La4Zn2O (space group I4/mmm) by DFT-r2SCAN => formation energy -1.04 eV/atom
Nb₃N₅ (space group Cmcm) by DFT-r2SCAN => formation energy -1.08 eV/atom
Zr₃In (space group Pmma) by DFT-r2SCAN => formation energy -0.26 eV/atom
Hf₁₅RuO₃₂ (space group P1) by DFT-r2SCAN => formation energy -3.61 eV/atom
Hf₄Zr₄TlSi₈Sb₄Te₄ (space group Cmmm) by r2SCAN+rVV10 => formation energy -0.70 eV/atom
Na2HfGeO5 (space group P212121) by r2SCAN+rVV10 => formation energy -2.60 eV/atom
Rh₂Pd₅Au₆Hg₂Cd₁₂ (space group Cmmm) by DFT-r2SCAN => formation energy -0.27 eV/atom
KZn₂H₅ (space group Pnma) by DFT-r2SCAN => formation energy -0.13 eV/atom
Heusler Pd2HfSn (space group Fm-3m) by DFT-PBEsol => formation energy -0.73 eV/atom
BaRu₂Al₅ (space group C2/m) by r2SCANh => formation energy -0.53 eV/atom
Cd₂BeO₃ (space group Cmc2₁) by DFT-HSE06 => formation energy -1.58 eV/atom
RbTi2W5Bi (space group P4/nmm) by r2SCAN+rVV10 => formation energy -0.09 eV/atom
OsSbP (space group Pmn2₁) by DFT-r2SCAN => formation energy -0.28 eV/atom
RbBa₂PCl₂ (space group P6₃/mmc) by r2SCAN+rVV10 => formation energy -2.08 eV/atom
Ni₄Cu₄Al (space group I4/mmm) by DFT-r2SCAN => formation energy -0.12 eV/atom
La₅Ni₃Ga₂Si₃BrF (space group R3m) by r2SCAN+rVV10 => formation energy -1.21 eV/atom